r2SCAN+D3(BJ)-ATM run on Rb3PdF5 (P4/mbm), Cl substituting for F (next to 4 Rb), 1 in 20 finished: substitution energy = 1.60 eV
HSE06 run on trigonal InSnBi(11-20) surface (P3m1), 3.4 Å film finished: calculated VBM–CBM gap = 0.00 eV
LDA run on orthorhombic In5AlAs3Sb3 (Amm2) finished: N(E) within ~0.4 eV of E_F = 0.357 states/eV per atom
PET-OMat-S (machine-learned potential) run on cubic V7Rh (Im-3m), platinum substitutional on rhodium, 1 in 4 finished: substitution energy = -0.36 eV
PET-OMat-S (machine-learned potential) run on trigonal In2AlAsSb2 (P3m1), neutral aluminum on the antimony site (site 3 of 4), 36-atom cell, from the pure elements finished: E_form = 1.99 eV
r2SCAN run on tetragonal SnGe (P-4m2), antimony substitutional on germanium (next to 2 Ge and 2 Sn), 1 in 16 finished: lattice parameter a = 4.371 Å, c = 12.33 Å, mean distance between the dopant and its 4 nearest neighbours = 2.789 Å, change in average atomic volume = 2.059 %
HSE06 run on trigonal RaMgPH (P3m1) finished: average electron effective mass = 0.34 m0
HSE06 run on tetragonal Ti6TaMoCu4 (I4/mmm) finished: volume per atom = 15.3 Å3/atom
PBEsol run on monoclinic Co2PdNi6 (C2/m) finished: shortest interatomic distance d_min = 2.417 Å
PBEsol run on monoclinic Ta2Nb4As3P3 (Cm), tungsten substitutional on niobium (site 1 of 4), 1 in 12 finished: N(E) within ~0.4 eV of E_F = 0.259 states/eV per atom
r2SCAN+SOC run on Ta2Si (I4/mcm), Bi substituting for Si, 1 in 8 finished: substitution energy = 5.23 eV
r2SCAN-L run on triclinic AgInZrTe3 (P-1), sulfur substitutional on tellurium (3-fold site), 1 in 18 finished: calculated energy separation between the highest filled and lowest empty states = 0.000 eV
PET-OMat-S (machine-learned potential) run on orthorhombic RuCoCu2Al5(010) surface (Imm2), 18.5 Å film finished: surface energy σ = 1.04 J m-2
vdW-DF2 run on monoclinic La4RuAu(110) surface (C2/c), 13.9 Å film finished: work function Φ = 2.05 eV
HSE06 run on tetragonal La2PdGa10(101) surface (I4/mmm), 8.6 Å film finished: calculated VBM–CBM gap = 0.00 eV
r2SCAN+rVV10 run on tetragonal RuPt (P4/mmm) finished: N(E) within ~0.2 eV of E_F = 1.328 states/eV per atom, ⟨v_F⟩ = 4.888 10⁵ m/s